First-principles data

crystal, space group, case, theory, remark, result
monoclinic IrPS3Se, "C2/m, #12", -, DFT-LDA, -, harmonic mean of the directional hole effective masses 1.067 m₀
tetragonal In2Ti9Zn, "P4/mmm, #123", "neutral missing Ti atom (V_Ti) (site 2 of 4), vs. pure elements, 24 atoms/cell", optB88-vdW, doubtful: it includes the strain energy of another functional's geometry, ΔEf 1.68 eV
monoclinic C4Sc2Zr3, "C2/m, #12", -, r2SCAN+SOC, -, calculated VBM–CBM gap 0.00 eV
MnCo2Ge, Fm-3m, "Mo substituting for Mn, 1 in 8", DFT (r2SCAN), -, lattice parameter a 5.717 angstrom; mean dopant–neighbour distance over the 8 closest atoms 2.467 angstrom; change in cell volume per atom 1.698 %